Formula; Space group; System; Functional; Volume [Å³ per atom]
MoWNbTa; P4mm; -; LDA; 16.0
ZrTiTa2Mo6; Amm2; -1% biaxial strain in the (001) plane; GGA-PBEsol; 16.1